Simulation summary

gallium(III) nitride (GaN), Fe interstitial defect, lowest-energy configuration for each charge state by HSE06 (remark: not checked against measurements) => lowest principal value of the force dipole tensor at defect charge q = +3, Fermi level at the top of the valence band (positive when it dilates the crystal) 13.2 eV, elastic dipole P_mid (intermediate eigenvalue, positive for outward expansion of the crystal), charge +3, E_F = VBM 21.5 eV, P_max(q = +3, E_F = E_VBM), largest eigenvalue of the elastic dipole tensor (positive = expansion) 21.5 eV
clean RuAl(110), Ru atom (in C10H9Ru; bonded to 8 C, and to 2 Al and 2 Ru of the surface) of reacted RuCp2 (split into C10H9Ru (on Al and Ru) and H (on Ru)), surface concentration Γ = 1.00 nm⁻² by PBEsol ΔSCF on r2SCAN+rVV10 geometries (remark: not checked against measurements; other products may be lower; less sure for a transition metal in a compound) => core-level Ru 3d5/2 binding-energy shift (relative to Ru bonded to 10 C in gaseous RuCp2, after adding the adsorbate-free surface's work function) -0.92 eV
(111)-stacked superlattice of perovskite-structured SrTiO3 and BaTiO3, 1/3 cation-plane sequence, zero-stress R3m structure, pseudocubic axis convention a ≤ b ≤ c by r2SCAN+rVV10 (remark: not checked against measurements; the cell is polar, so this may be a frozen ferroelectric's response; omits the quantum motion that keeps real SrTiO3 non-polar) => ionic polarization calculated from formal charges 21.0 μC/cm2
CH3O* dissociation to HCHO* + H* over Si-terminated HfSi(210) (lattice constants b < c < a) by r2SCAN+rVV10//rev-vdW-DF2 (remark: not checked against measurements) => energy of reaction with all species adsorbed separately 0.54 eV
bare cubic TaN(100), distorted, reaction H2 → H* + H* (with one H going to the surface's N), simulation cell cross-section 1.54 nm² by r2SCAN+rVV10 (remark: a structure isn't fully relaxed; the ideal slab's distortion is peculiar to this cell) => H–N bond length of the newly formed bond in the product 1.03 angstrom
amorphous Si3N4, surface groups: 4.3 NH2/nm² + 4.3 NH/nm², reaction [CHO2]* + Ru(tmm)(CO)3 → [CHO2]Ru(tmm)(CO)2* + CO (Ru(tmm)(CO)3 = tricarbonyl(trimethylenemethane)ruthenium) at a full inhibitor layer of HCOOH (bound by HCOOH + NH2* → CHO2* + NH3; 4.3 per nm²), less one molecule per cell,, lateral cell area 1.16 nm², under 10 Pa of gas by transition-state theory on optB88-vdW//r2SCAN+rVV10 (remark: not checked against measurements; its edge-sharing tetrahedra may be unusually reactive; one patch of a glass that a learned potential made; the slab has a lower form; with estimated vibrations) => Arrhenius activation energy at 250 °C, relative to the adsorbed state 1.55 eV, log10 of the rate constant from the adsorbed state in s⁻¹ at 250 °C -1.4, base-10 logarithm of the reverse rate coefficient in s⁻¹ at 250 °C 7.6, Arrhenius activation energy for desorption of the gaseous product at 250 °C 0.19 eV, common logarithm of k_des in s⁻¹ for the volatile product at 250 °C 12.4, log10 of the reactive sticking probability at 250 °C -12.5
yttrium–xenon neutral-atom pair in isolation, most stable electronic state found by scalar-relativistic r2SCAN => E(next) − E(lowest) for the electron configurations found at R = 3.75 Å 0.10 eV
the gas-phase dissociative ionization e⁻ + RuOF → RuO + F⁺ + 2 e⁻ by ωB97M-V//ωB97X-D3(BJ) (remark: not checked against measurements; a ground state's spin is unsure) => reaction threshold energy from thermochemistry at 0 K 22.23 eV
gas-phase ion-pair formation e⁻ + ZnCl(dmae) → Zn(dmae)⁺ + Cl⁻ + e⁻, dmae: 2-dimethylaminoethoxo by PBE0-D3(BJ)//ωB97X-D3(BJ) (remark: not checked against measurements) => reaction threshold energy from thermochemistry at 0 K 7.73 eV
α-cristobalite SiO2(101) with 4.9 Si-H per nm², etch step (*O)3SiH + HF(g) + H2O(g) → (*O)3SiF + H2(g) + H2O(g) (HF replacing H, with H2O as the proton's relay), supercell cross-section 1.63 nm² by transition-state theory on rev-vdW-DF2//r2SCAN+rVV10 (remark: r2SCAN+rVV10 missed its lab check on barriers) => log₁₀[k(25 °C)/s⁻¹] for reaction from the adsorbed complex -7.8, log₁₀[k(250 °C)/s⁻¹] for reaction from the adsorbed complex 0.2, log₁₀[k(600 °C)/s⁻¹] for reaction from the adsorbed complex 4.4
amorphous In2O3, O atom (bonded to 3 In; to 4 In without the defect; 2.04 Å from the defect) at interstitial H (charge -1; as a hydroxyl; nearest metals In at 2.6 Å, In at 2.7 Å, In at 3.0 Å, In at 3.1 Å and In at 3.2 Å) by r2SCAN (remark: such values missed their lab check; a learned potential made the glass; it may ionize in a larger cell; metals trap two of the electrons, and in HSE06 such forms are almost never as stable as charge +1; includes a lasting rearrangement of the glass) => nuclear quadrupole coupling constant C_Q of ¹⁷O 3.18 MHz, EFG tensor asymmetry 0.31
amorphous In-Ga mixed oxide with a molar In-to-Ga ratio of 1:5, O atom (bonded to 2 In and 1 Ga; 2.82 Å from the defect) at interstitial H (charge -1; as H on metal; nearest metals Ga at 1.7 Å, In at 2.3 Å, Ga at 2.5 Å, In at 2.8 Å and In at 3.1 Å) by r2SCAN (remark: such values missed their lab check; a learned potential made the glass; usually not the lowest form at this charge) => nuclear quadrupole coupling constant C_Q of ¹⁷O 5.10 MHz, EFG tensor asymmetry 0.56
diamond cubic Si (Fd-3m), interstitial Mg, in its lowest form at each charge by r2SCAN => elastic dipole P at charge +2, Fermi level at the valence band maximum, with P_ij = P δ_ij (positive for expansion of the host) 8.5 eV
4H-SiC (P63mc), Ru on Si's site, 4H polytype, hexagonal (h) Si site, neutral, 1e20 defects/cm³, 300 K, relaxation-time approximation by PBEsol (partly with r2SCAN force constants) + T-matrix and Boltzmann transport (remark: the same calculation in r2SCAN missed its lab check; from a small supercell, whose images affect the defect strongly) => upper cutoff frequency for 50% of the cumulative phonon thermal conductivity 2.6 THz, MFP at the 50% point of the phonon thermal conductivity accumulation function 790 nm
single Ni atom on S-deficient freestanding monolayer 1T-HfS2, one S atom removed from the top surface, relaxed adsorption geometry, approach from above by r2SCAN+rVV10 (remark: this method missed its lab check) => z coordinate relative to the sheet's mid-plane 1.45 angstrom
polar orthorhombic (Pca21) Hf0.5Zr0.5O2 with Te on 12.5% of the cation sites, stress-free, one quasi-random Hf14Zr14Te4O64 cell, single domain, axis 1 the long one and 3 along the polarization as counted from fluorite by r2SCAN+rVV10 (remark: functionals disagree widely) => electronic (clamped-ion) part of the piezoelectric coefficient e33 0.64 C/m2, internal-strain term of e33 -1.42 C/m2
ZrO2 in the tetragonal P42/nmc phase with 12.5% cerium substitution on the cation sublattice, zero pressure, one Zr28Ce4O64 SQS by HSE06 (remark: not checked against measurements) => shortest axis of the pseudocubic unit cell 5.116 angstrom, intermediate-length cell edge in the pseudocubic setting 5.118 angstrom, largest pseudocubic lattice parameter 5.234 angstrom
amorphous InGaZnO4 generated with a cooling rate of 3 K/ps, O atom (bonded to 2 In and 3 Zn; to 2 In and 2 Zn without the defect; 3.58 Å from the defect) at interstitial H (charge -1; as a hydroxyl; nearest metals Ga at 2.4 Å, Ga at 2.4 Å, Zn at 2.5 Å, In at 3.1 Å and In at 3.2 Å) by r2SCAN (remark: such values missed their lab check; a learned potential made the glass; metals trap two of the electrons, and in HSE06 such forms are almost never as stable as charge +1; includes a lasting rearrangement of the glass; the sign means little, as η is near 1) => nuclear quadrupole coupling constant C_Q of ¹⁷O -1.96 MHz, EFG tensor asymmetry 0.99
Cl-atom loss on electron ionization of gaseous CCl3I (products: CCl2I⁺ + Cl + 2 e⁻) by CCSD(T)//ωB97X-D3(BJ) => reaction threshold energy from thermochemistry at 0 K 10.67 eV
vacuum-separated ZrO2 (010) slab containing 6 cation planes and constructed from the non-centrosymmetric orthorhombic structure (space group Pca2_1), polar axis ∥ c, surface O-to-F exchange (2 F per O) at a coverage of 2 exchanged O per 27 Å² on each face by one-shot HSE06 on r2SCAN+rVV10 orbitals and geometries (remark: not checked against measurements; it may have no barrier to the lower form; only metastable) => surface energy (mean of both faces, relative to the crystal and free HF and H2O at 0 K) -0.99 J/m², E − E_ref (ref.: bulk monoclinic P21/c with isolated HF and H2O at 0 K) -214.7 meV per cation, substitution energy per O replaced with 2 F, relative to the clean slab, with HF as reactant and H2O as by-product (negative if exothermic) -2.294 eV, change in ionization potential relative to the bare film (from the bulk VBM, averaged over both surfaces) 1.19 eV
the aqueous cleavage of the Si-N bond of Si(NH2)(OH)2-N(SiH3)2 (a cluster model of silicon nitride) by HF, 3 further explicit waters, etchant at 1 mol/L, associative path by r2SCAN-D4/SMD//B3LYP-D4 (remark: this method missed its lab check; probably overstates the barrier, as another protonated group would leave first; a lower path may exist; ωB97M-V's Si-N barriers are far below those from measured etch rates) => ΔG‡(25 °C, largest rise from reactants or any earlier minimum) 60.9 kJ/mol, log10 of the pseudo-first-order Eyring rate constant per bond in s⁻¹ at 25 °C and 1 mol/L etchant 2.1
third transition state of the Si-Ge cleavage reaction in the aqueous etching of SiGe by HF (modeled with the SiH2(OH)-Ge(GeH3)3 cluster), 3 further explicit waters, etchant at 1 mol/L, associative path; at this point: H transfer by ωB97M-V/SMD//B3LYP-D4 => central Si atomic charge (IAO) 1.45 e, net atomic charge of the leaving Ge from IAO population analysis -0.32 e
H2S on the bare surface of amorphous HfO2, molecular adsorption, coverage 0.84 nm⁻² by r2SCAN+rVV10 (remark: one small patch, and a learned potential made the glass; at best metastable, as a reacted form is lower in r2SCAN+rVV10) => surface deformation energy 0.29 eV, ΔE_def of the adsorbate 0.06 eV, adsorbate-surface interaction energy E_int at the adsorbed geometry -1.47 eV, nonlocal dispersion contribution to the adsorption energy -0.20 eV, change in vibrational zero-point energy (ZPE) due to adsorption 0.08 eV, highest adsorbate harmonic frequency 2639 cm-1
the gas-phase reaction Ge(NCO)4 → Ge(NCO)3 + NCO by a collision-limit estimate on r2SCAN-D4//PBE0-D3(BJ) (remark: not checked against measurements) => upper bound on log10(k∞/s⁻¹) at 200 °C -21.8, upper bound on log10(k∞/s⁻¹) at 300 °C -14.5, upper bound on log10(k∞/s⁻¹) at 400 °C -9.4
loss of one H atom from adsorbed CH3CCH to the surface, forming CH2CCH* and H*, on Al-terminated CuAl2(001) (θ phase) by harmonic transition-state theory on rev-vdW-DF2 (remark: this method missed its lab check on barriers) => log10 of the forward rate constant in s⁻¹ at 200 °C 1.8, log10 of the forward rate constant in s⁻¹ at 300 °C 3.6, log10 of the forward rate constant in s⁻¹ at 400 °C 4.9, log10 k_b (s⁻¹ per site, unit coverages) at 300 °C 5.1, common logarithm of the reaction probability per molecule striking the surface from the gas at 300 °C 0.0
unimolecular decomposition of CClBr2I(g) to CClBrI(g) and Br(g) by r2SCAN-D4//ωB97X-D3(BJ) (remark: not checked against measurements) => bond dissociation energy (BDE) at 0 K 2.06 eV
gaseous RuCl(OH), name: chloro(hydroxo)ruthenium by binary-encounter-Bethe (BEB) theory on Hartree-Fock orbitals with an ωB97M-V threshold (remark: not checked against measurements; Hartree-Fock's electronic state may differ from DFT's) => electron-impact TICS at 10 eV 0.00471 Å², electron-impact TICS at 12 eV 0.171 Å², electron-impact TICS at 15 eV 1.25 Å², electron-impact TICS at 20 eV 3.36 Å², electron-impact TICS at 30 eV 6.30 Å², electron-impact TICS at 50 eV 8.78 Å²
single Cu adatom at a B step (with a triangular microfacet) of fcc Co(111) by transition-state theory on RPBE (remark: the same calculation in r2SCAN+rVV10 missed its lab check on barriers) => periphery-diffusion hopping rate per path along the foot of the step at 25 °C 5e+07 s⁻¹, periphery-diffusion hopping rate per path along the foot of the step at 100 °C 4.1e+08 s⁻¹, periphery-diffusion hopping rate per path along the foot of the step at 250 °C 4.5e+09 s⁻¹, periphery-diffusion hopping rate per path along the foot of the step at 400 °C 1.7e+10 s⁻¹
3C-SiC (F-43m) with Sb on 3.12% of the Si sites (1.5×10²¹ cm⁻³), periodic array of neutral dopants, at the undoped r2SCAN lattice, no spin-orbit coupling by r2SCAN (remark: the same calculation in HSE06 missed its lab check) => optical mass for the same number of electrons added to the frozen bands of the undoped host 0.372 m₀, unscreened intraband plasma energy ħω_p of the dopant-free host with the Fermi level rigidly shifted to the same electron density 2.37 eV
an O vacancy in amorphous In-Zn oxide (In:Zn = 1:2), 156-atom sample no. 1 by HSE06 (remark: a learned potential made the glass; not checked against measurements) => percolation threshold energy for long-range hopping above the most stable site, charge state +2 1.29 eV
bare W(100), one impact of a neutral 25 eV He atom, incident along the normal, on a line that passes 0.42 Å from W at the top and 1.76 Å from W 1.5 Å below the top, slab at 0 K, at the moment of the greatest force on the projectile by r2SCAN+rVV10 on r2SCAN geometries (remark: not checked against measurements; one trajectory, not a mean) => potential energy change ΔE_pot from the resting slab and far-off projectile 21.15 eV
gas-phase ligand exchange between SiHCl3 and Al(C2H5)3 to form SiHCl2CH2CH3 and Al(C2H5)2Cl by ωB97X-D3(BJ) => reaction entropy change ΔS at 298 K and a pressure of 1 bar 5.0 J/(mol K), ΣZPE(products) − ΣZPE(reactants) 4.6 kJ/mol